At the RPBE level, the (112) surface of LaThGeSi3 [Imm2] (remark: on the Si side of (112), next to La, Si and Th) shows a final-state energy EFS for N2 dissociation (adjacent fragments, RPBE) of -0.27 eV.
At the RPBE level, the tetragonal Fe2Al3 (0 0 1) surface [I4/mmm, tetragonal] (remark: on (001), next to Al and Fe) shows a final-state energy EFS for N2 dissociation (adjacent fragments, RPBE) of 0.02 eV.
According to RPBE, the (11-1) surface of Pr2Co2Al [C2/c] (remark: on (11−1), nearest to Al and Co) has a final-state energy EFS for N2 dissociation (adjacent fragments, RPBE) of -0.98 eV.
At the RPBE level, the triclinic Ba32Ga12O (0 0 1) surface [P1, triclinic] (remark: on the first side of (001), next to Ba and Ga) shows a final-state energy EFS for N2 dissociation (adjacent fragments, RPBE) of -1.71 eV.
According to RPBE, the (111) surface of ThOs2B2 [Fddd] (remark: on (111), nearest to B and Os) has a final-state energy EFS for N2 dissociation (adjacent fragments, RPBE) of -0.99 eV.
According to RPBE, the orthorhombic Er3Ru2GaGe2 (0 1 0) surface [Cmcm, orthorhombic] (remark: on (010), nearest to Er) has a final-state energy EFS for N2 dissociation (adjacent fragments, RPBE) of -2.20 eV.
According to RPBE, the cubic BaPdSi (1 1 0) surface [P2_13, cubic] (remark: on (110), nearest to Si) has a final-state energy EFS for N2 dissociation (adjacent fragments, RPBE) of -0.17 eV.
At the RPBE level, the (10-12) surface of Sc2Co3Ga [P63/mmc] (remark: on (10−12), next to Co and Sc) shows a final-state energy EFS for N2 dissociation (adjacent fragments, RPBE) of -1.18 eV.
According to RPBE, the (101) surface of ZrNiSi [Pnma] (remark: on (101), next to Si and Zr) has a final-state energy EFS for N2 dissociation (adjacent fragments, RPBE) of -0.42 eV.
According to RPBE, the (101) surface of UNi2Zn3 [Imm2] (remark: on the Zn side of (101), next to U and Zn) has a final-state energy EFS for N2 dissociation (adjacent fragments, RPBE) of -1.08 eV.
According to RPBE, the monoclinic W2Os3Ir3 (0 0 1) surface [P2_1/m, monoclinic] (remark: on (001), next to Os and W) has a final-state energy EFS for N2 dissociation (adjacent fragments, RPBE) of 0.89 eV.
At the RPBE level, the hexagonal MoMnP (11-21) surface [P-62m, hexagonal] (remark: on the MoP side of (11−21), next to Mn, Mo and P) shows a final-state energy EFS for N2 dissociation (adjacent fragments, RPBE) of -0.78 eV.